Simulation summary

formula  system  theory  remark  result
shorted capacitor of tetragonal (P4mm) BaTiO3 (001) between Ru(0001) electrodes  11 cation planes thick, ending in TiO2, hcp Ru strained to fit the film, abrupt single-domain model, planes counted from the interface that the polarization points away from  r2SCAN+rVV10  not checked against measurements  N(E_F) in cation plane 1 0.26 per eV per cation; N(E_F) in cation plane 2 0.0052 per eV per cation; N(E_F) in cation plane 3 0.055 per eV per cation; N(E_F) in cation plane 4 0.0015 per eV per cation; N(E_F) in cation plane 5 0.19 per eV per cation; N(E_F) in cation plane 6 0.0032 per eV per cation
isolated Sn adatom on a 1T-PtS2 monolayer  -  DFT-PBEsol  the same calculation in r2SCAN+rVV10 missed its lab check on barriers  activation energy for adatom hopping along the easiest direction 0.066 eV